alpha-Sr2VO4 (space group I4/mmm) by r²SCAN+rVV10 -> N(E) within ~0.2 eV of EF 0.281 states/eV per atom, spin polarization around the Fermi energy 96.42 %, max. atomic spin moment ms 0.993 μ_B
TaNb2Mo3 (space group Cmmm) by r²SCAN+D3(BJ)+SOC -> volume per atom 16 Å³ per atom
SrRuP (space group P4/nmm), -2.4% biaxial strain in the (001) plane, other dimensions held by HSE06 (remark: without LO-TO splitting) -> ω_max(Γ) 396 cm⁻¹
Mg4Sc4ZnCu (space group Cmmm) by HSE06 -> N(E) within ~0.4 eV of EF 0.607 states/eV per atom, Hill shear modulus 35.34 GPa, E_Hill 87.51 GPa, largest normal-mode wavenumber at the simulation cell's Brillouin-zone center 264.6 cm⁻¹, polycrystalline Poisson's ratio ν (Hill average) 0.238, polycrystalline P-wave velocity 5.690 km/s
Ge3Si5 (space group P-43m) by r²SCAN -> heat of formation 0.0 eV atom⁻¹
LiIn3As2Te2 (space group P-4m2) by PET-OMat-S (machine-learned potential) -> heat of formation -0.4 eV atom⁻¹
C38-type manganese aluminum germanide by PBEsol+DMFT -> maximum PM-phase persistent d-shell moment 2.120 μ_B, max. instantaneous d moment 2.689 μ_B
Ag2Ga2SeTe3 (space group C2) by PBEsol -> heat of formation -0.3 eV atom⁻¹
orthorhombic selenium trioxide (SeO3) (space group Pnna) by r²SCAN -> calculated density 5.047 g/cc, average nearest-neighbour interatomic distance 1.784 Å, cell length a 4.713 Å, length of lattice vector b 4.533 Å, unit-cell parameter c 7.821 Å, average distance d_avg from Se to the 6 nearest atoms 1.817 Å; vs lab value: SeO3 (tetragonal, P-421c): density = 3.44 g/cm³ (298 K)
monoclinic PbCd2Te3 (space group Cc) by PBEsol -> calculated electronic band gap 1.3 eV
tetragonal TaNiCuSi2 (space group I-4m2) by HSE06 -> volume per atom 13 Å³ per atom
orthorhombic cesium lead bromide (CsPbBr3) (space group Cmcm), +3.6% biaxial strain parallel to (010) by GLLB-SC -> calculated min. direct gap 4.558 eV
Cu3Si (space group P4/mmm) by MACE-MPA-0 (machine-learned potential) -> volume per atom 12 Å³ per atom
NaTlS (space group P4/nmm) by rev-vdW-DF2 -> electron band mass 0.26 mₑ
rhombohedral Cu2SnCl6 (space group R3), +1.5% biaxial strain parallel to (0001) by r²SCAN+D3(BJ) (remark: without LO-TO splitting) -> ω_max(Γ) 288 cm⁻¹
Th3P4-type zirconium(IV) nitride by PET-OMat-S (machine-learned potential) (remark: without LO-TO splitting) -> ω_max(Γ) 634 cm⁻¹